1. rhombohedral InTiO3I (R-3, no. 148): DFT-r2SCAN cell volume per atom 24 Å3/atom